First-principles data

ordered Mo<sub>0.5</sub>W<sub>0.5</sub>SiGe (#65)
functional: LAK
remark: doubtful: it includes the strain energy of another functional's geometry
enthalpy of mixing ΔH<sub>mix</sub> from the Cmmm end members MoSiGe and WSiGe: 0.064 meV/atom